Calculated properties

Within r2SCAN on r2SCAN+rVV10 geometries, a surface Ir atom (bonded to 9 Ir, and to O of the adsorbate; level with the adsorbate-free surface's top heavy atom) beside intact adsorbed H2O on pristine Ir(111) (coverage 0.98 × 10¹⁴ cm⁻²) is found to have a ground-state Bader charge of Ir of 0.10 e and a QTAIM charge of Ir in the presence of the core hole, including the hole's charge of -0.06 e.
Within DD-r2SCAN, W on Ga's site in wurtzite GaN (space group P63mc) (net spin 1 μB at charge +2 and 2 μB at charge +1) (remark: such barriers missed their lab check, and real ones can be far lower) is found to have a classical electron trapping barrier from configuration-coordinate potential energy curves, defect charge +2 before capture of 0.44 eV, an Eb (Marcus), electron capture, q = +2 of 0.39 eV and a hole capture barrier from Marcus theory (initial charge state +1) of 0.73 eV.
the reaction CHCHCCHCH* → CHCHC* + C2H2* on Al-terminated θ-CuAl2(001) was studied in harmonic transition-state theory on optB88-vdW//rev-vdW-DF2 (remark: the same calculation in rev-vdW-DF2 missed its lab check on barriers; a much lower path may exist), where its decadic logarithm of the forward rate coefficient in s⁻¹ at 200 °C equals -1.9, its decadic logarithm of the forward rate coefficient in s⁻¹ at 300 °C equals 0.7, its decadic logarithm of the forward rate coefficient in s⁻¹ at 400 °C equals 2.5 and its log10(k_rev/s⁻¹) at 300 °C, per site at unit coverages equals 4.6.
Within r2SCAN on r2SCAN+rVV10 geometries, a surface O atom (bonded to H and Si, and to Ga of the adsorbate; level with the adsorbate-free surface's top heavy atom) beside the adsorbed product of the step Ga-O-H* + HfCl4 → Ga-O-HfCl3* + HCl (earlier: GaMe3 binds at O-H and loses Me as CH4, then H2O replaces the grafted group's Me with OH, releasing CH4 (twice)) on hydroxylated α-cristobalite SiO2(101) (single silanols, 4.9 OH/nm²) (coverage 0.61 × 10¹⁴ cm⁻²) (remark: the product may have lower forms) is found to have a ground-state Bader charge of O of -1.46 e and a QTAIM charge of O in the presence of the core hole, including the hole's charge of -0.89 e.
Within r2SCAN+rVV10, the band of the Sn-H stretch of SnH3 bonded to Si (the higher in wavenumber of 2 such; one mode per cell) at the reacting site after the step SnH4(g) → SnH3* + H* (at the two atoms of one dimer (bare Si and bare Si)) on clean Si(001)-2×1 (2.4 nm² cell) (remark: the product may have lower forms) is found to have an avg. bond length (stretching bonds) of 1.710 Å and a Cartesian spring constant between the bonded atoms along the internuclear axis of 12.7 eV/Å².
Within HSE06 on r2SCAN geometries, an H atom (neighbours Ga at 1.56 Å (which has 3 O), Zn at 1.88 Å (3 O); nearest O at 2.67 and 2.69 Å; H at 2.16 Å) at an O vacancy holding two H (charge 0; as two H on metals; the missing O was bonded to 2 Ga and 1 Zn; nearest metals Ga at 1.9 Å, Zn at 1.9 Å, Ga at 2.2 Å, Ga at 2.8 Å and In at 3.6 Å) in amorphous 2:1:1 indium-gallium-zinc oxide (remark: such values missed their lab check, which had only other elements; a learned potential made the glass; includes a lasting rearrangement of the glass) is found to have a ²H quadrupolar coupling constant (C_Q) of 0.080 MHz and an asymmetry parameter η of the electric field gradient tensor of 0.29.
Within HSE06 ΔSCF, a Hf atom (bonded to 6 O at 1.99 to 2.23 Å; 0.4 Å into the amorphous SiO2 from the SiO2/HfO2 interface nearest the channel's lower face) in a stack of Al-doped HfO2/SiO2/Si(001) (remark: atoms' shifts narrowly missed their lab check; one small model of the interface; a final state kept from drawing electrons into an empty level; the frozen core made Hf's shifts 21% too large in test molecules; includes this model's interface dipole) is found to have a Hf 4f CLS vs. mean BE inside a-HfO2 of 0.14 eV.
the gas-phase reaction Ni(C2H4)(CO)3 → Ni(CO)3 + C2H4 was studied in a collision-limit estimate on PBE0-D3(BJ) (remark: not checked against measurements), where its log10(k∞,max/s⁻¹) at 200 °C equals 10.0, its log10(k∞,max/s⁻¹) at 300 °C equals 11.3 and its log10(k∞,max/s⁻¹) at 400 °C equals 12.2.
An O atom (bonded to 2 In and 1 Zn at 1.87 to 2.13 Å) in a-In-Zn-O (cation ratio In:Zn = 1:1) (quenched structure 4, no defects) was studied in r2SCAN with semicore states (remark: such values missed their lab check; a learned potential made the glass), where its ¹⁷O QCC (C_Q) equals 3.13 MHz.
An O atom (bonded to 1 Ga and 2 Zn; 3.10 Å from the defect) at interstitial H (charge +1; as a hydroxyl; nearest metals Ga at 2.4 Å, In at 2.7 Å, Ga at 2.8 Å, Zn at 2.9 Å and In at 3.5 Å) in amorphous InGaZnO4 of low density (5.53 g/cm³) was studied in HSE06 on r2SCAN geometries (remark: such values missed their lab check; a learned potential made the glass), where its ¹⁷O QCC (C_Q) equals 5.21 MHz.
Within hybrid DFT (HSE06), Ca on C's site in 3C-SiC (space group F-43m) (remark: a less sure level) is found to have a full width at half maximum of the emission band at 300 K for electron capture at charge +3 of 0.28 eV.
Within hybrid DFT (HSE06), V_O close to the interface in SiO2/Si(001) model 2 (5.2 Å from interface 1 in a-SiO2, coordinated by 2 Si) (remark: one site in one model; one charge is only metastable; this method missed its lab check) is found to have a trap energy ET − EV for the +2/0 transition, referenced to the Si valence band of -0.57 eV, a (+2/0) charge transition level below the CBM of Si of 1.70 eV, an E(+2/0) − EV, with EV of amorphous SiO2 of 3.20 eV, an EC − Et (+2/0, a-SiO2) of 4.28 eV, a trap energy ET − EV for the +1/0 transition, referenced to the Si valence band of -1.64 eV and a (+1/0) charge transition level below the CBM of Si of 2.76 eV.